Simulation summary

Q: What does DFT-LDA give for a free-standing 2D crystal of VS2 (P-3m1, trigonal) (3 layers)?
A: The E_vac − EF is 5.7 eV.

Task: estimate the DFT (r2SCAN) result for N substituting for O (next to 4 Zn) in CdZnO2 (P3m1) (1 in 16).
Answer: total magnetic moment per cell 1 Bohr magnetons and largest local spin magnetic moment μ_spin 0.371 Bohr magnetons

Task: estimate the rVV10 result for PbO (P4/nmm).
Answer: unit-cell edge length a 4.081 angstrom, lattice parameter c 4.992 angstrom, D_calc 8.916 g/cm³, average nearest-neighbor distance 2.364 angstrom and average interlayer distance d 4.992 angstrom
Experiment gives it a = 3.976, c = 5.023 Å (tetragonal) and a density of 9.334 g/cm³ (litharge, tetragonal, X-ray).

Task: estimate the DFT (PBE) result for a (11-20)-oriented surface of SrMg2N2 (P-3m1, trigonal) (7.3 Å film).
Answer: theoretical minimum vertical band gap 0.667 eV

Task: estimate the r²SCAN+D3(BJ) result for ZrNCl (R-3m).
Answer: effective mass of electrons 0.81 m0

Q: What does rVV10 give for Tl2O (R-3m, rhombohedral)?
A: The theoretical E_gap is 0.4 eV.

Task: estimate the DFT (PBE) result for Zr3Ag4Ge2 (P31m, trigonal).
Answer: electronic density of states near the Fermi level (within about 0.4 eV) 0.484 states/eV per atom

Q: What does DFT-LDA give for a neutral C interstitial in Nb2CN (R-3m) (28-atom cell)?
A: The electronic density of states near the Fermi level (within about 0.4 eV) is 0.336 states/eV per atom.

Task: estimate the RPBE result for the (010) surface of PtAu3 (C2/m) (7.1 Å film).
Answer: electronic density of states near the Fermi level (within about 0.2 eV) 0.390 states/eV per atom

Q: What does DFT-LDA give for Fe substituting for Mo in a sheet of MoS2 (25% Fe)?
A: The theoretical largest spacing between adjacent energy levels near the Fermi level is 0.574 eV and the theoretical electronic gap between occupied and empty levels is 0.091 eV.

Task: estimate the PBE+D3(BJ) result for a free-standing 2D crystal of Sb2STe2 (R3m, rhombohedral) (1 layer).
Answer: heat of formation -0.1 eV/atom

Q: What does r²SCAN+D3(BJ) give for a neutral oxygen vacancy in Ba2TiSnO6 (Fm-3m, cubic) (30-atom cell)?
A: The theoretical largest spacing between adjacent energy levels near the Fermi level is 2.045 eV and the theoretical electronic gap between occupied and empty levels is 2.045 eV.

Task: estimate the PET-OMat-S (machine-learned potential) result for CoAl2 (I4/mmm).
Answer: stiffness matrix element C11 139.1 GPa, stiffness matrix element C12 151.1 GPa, stiffness matrix element C13 113.1 GPa, stiffness matrix element C33 172.0 GPa and stiffness matrix element C44 125.0 GPa

Task: estimate the rVV10 result for a free-standing 2D crystal of Sc4SeTe5 (Cm, monoclinic) (2 layers).
Answer: theoretical E_gap 0.4 eV

Q: What does DFT-LDA give for a (11-20)-oriented surface of Ni2SbAs (P-6m2, hexagonal) (7.5 Å film)?
A: The electronic density of states near the Fermi level (within about 0.2 eV) is 0.604 states/eV per atom.

Q: What does rSCAN give for sulfur on the chlorine site in a sheet of YCl (25% S)?
A: The electronic density of states near the Fermi level (within about 0.4 eV) is 0.818 states/eV per atom.

Q: What does DFT (PBEsol) give for Ge5Si (P21, monoclinic)?
A: The theoretical largest spacing between adjacent energy levels near the Fermi level is 0.292 eV and the theoretical electronic gap between occupied and empty levels is 0.292 eV.

Q: What does MACE-MPA-0 (machine-learned potential) give for CsTlI2Br (P4/mmm, tetragonal)?
A: The Debye temperature from elastic constants is 92.05 K.

Q: What does DFT (r2SCAN) give for Pt2Cu2TeS3 (I4/mmm, tetragonal)?
A: The cell volume per atom is 17 Å³ per atom.

Q: What does SevenNet-l3i5 (machine-learned potential) give for the (11-20) surface of Ga3Al2P5 (R3m) (3.9 Å film)?
A: The E_surf is 0.6 J m⁻².

Task: estimate the optB88-vdW result for rhenium on the molybdenum site in TaMoS3Se (P3m1, trigonal) (1 in 4).
Answer: electronic density of states near the Fermi level (within about 0.4 eV) 0.458 states/eV per atom

Q: What does DFT (PBEsol) give for the (110) surface of Ru2PtNi2Al5 (P4/mmm) (4.3 Å film)?
A: The E_surf is 2.0 J m⁻².

Q: What does PBE+D3(BJ) give for a free-standing 2D crystal of NbSe2 (P63/mmc, hexagonal) (2 layers)?
A: The cleavage energy is 0.6 J m⁻².

Task: estimate the DFT (PBEsol) result for a neutral oxygen vacancy (3-fold site) in MgV2O6 (C2/m, monoclinic) (27-atom cell, from the pure elements) (remark: doubtful: it includes the strain energy of another functional's geometry).
Answer: defect formation enthalpy ΔHf 4.7 eV

Task: estimate the HSE06@PBE result for a (100)-oriented surface of Li2Sr2CTe (Pmn21, orthorhombic) (8.2 Å film).
Answer: EA 2.1 eV

Task: estimate the HSE06@PBE result for a (11-20)-oriented surface of CdZnTe2 (R3m, rhombohedral) (8.9 Å film).
Answer: EA 3.3 eV

Q: What does PBE+D3(BJ) give for a sheet of ReWS4 (Pm) (2 layers)?
A: The E_vac − EF is 4.3 eV.

Q: What does DFT (r2SCAN) give for a (100)-oriented surface of Na6PbO5 (I4mm, tetragonal) (11.7 Å film)?
A: The theoretical E_gap is 0.3 eV.

Q: What does DFT (r2SCAN) give for a (110)-oriented surface of Ni2Cu3 (I4/mmm, tetragonal) (3.5 Å film)?
A: The net magnetic moment μ is 0.3 μB per atom.

Task: estimate the DFT (PBE) result for chlorine on the nitrogen site in Ti3CN2 (P-3m1, trigonal) (1 in 8).
Answer: unit-cell edge length a 3.073 angstrom, lattice parameter c 7.532 angstrom, average bond length at the dopant site (6 nearest neighbors) 2.390 angstrom and volumetric strain based on volume per atom 4.993 %

Task: estimate the PET-MAD-S 1.6 (machine-learned potential) result for InAl2N2P (P3m1, trigonal).
Answer: VRH shear modulus G 60.78 GPa, Young's modulus (Voigt–Reuss–Hill average) 156.7 GPa, stiffness matrix element C11 197.5 GPa, stiffness matrix element C12 69.90 GPa, stiffness matrix element C13 78.39 GPa and stiffness matrix element C33 280.1 GPa

Q: What does DFT (PBE) give for a (0001)-oriented surface of delta-Ni2Al3 (14.8 Å film)?
A: The average nearest-neighbor distance is 2.440 angstrom, the geometric slab thickness excluding atomic radii is 13.19 angstrom and the minimum interatomic distance is 2.432 angstrom.